Computed values

With rev-vdW-DF2, we obtain for the elementary step *PF → *F + *P on Ir(111) a F-P distance in the transition state (breaking bond) of 2.13 Å, a magnitude of the transition state's imaginary frequency (rigid slab) of 196 cm-1, a net Bader charge on the adsorbate in the transition state of -0.14 e and a zero-point correction to the forward barrier of -0.04 eV.
With rev-vdW-DF2, we obtain for PF* → F* + P* on the Si-terminated PtSi(011) surface (b < a < c setting) a F-P distance in the transition state (breaking bond) of 1.82 Å, a magnitude of the transition state's imaginary frequency (rigid slab) of 143 cm-1, a net Bader charge on the adsorbate in the transition state of -0.56 e and a zero-point correction to the forward barrier of -0.02 eV.
With rev-vdW-DF2, we obtain for the reaction PF2* → PF* + F* on Al/Rh-terminated RhAl(110) (remark: the saddle has no imaginary mode on a rigid slab) a F-P distance in the transition state (breaking bond) of 2.68 Å, a net Bader charge on the adsorbate in the transition state of -1.02 e and a zero-point correction to the forward barrier of -0.04 eV.